## B5P2AsSb2 (#160), R3m-type order, 25% pairs of dissimilar atoms
r2SCAN meta-GGA results
calculated energy band gap: 0.54 eV

## C16H4Cl4N4 (#2), under biaxial strain of -0.5% in the (001) plane
r2SCAN+rVV10 results
calculated energy band gap: 1.69 eV

## Cu4Al2InBS8 (#5), under biaxial strain of +0.5% in the (001) plane
SCAN results
conduction-band effective mass: 0.24 m_0

## Nb3WMo3 (#42), uniaxially strained by -0.75% along [010]
r2SCAN meta-GGA results
distance from niobium to the furthest atom in its first coordination sphere: 3.326 Å
average lateral strain: 0.271 %

## Ga2Si2S5O (#8)
r2SCAN+D3(BJ)-ATM results
volume per atom: 18.0 Å3/atom

## PdCoNiAuIn6 (Pm)
PET-OMat-S (machine-learned potential) results
volume per atom: 20.0 Å3/atom

## Mo3VSe3Te5 (#156), at a pressure of 6 GPa
MS1 results
calculated energy band gap: 0.00 eV

## CaFe2C2 (#139), at a pressure of 4 GPa
r2SCAN-L results
density of electronic states g(E) within roughly 0.2 eV on either side of the Fermi level: 0.561 states/eV per atom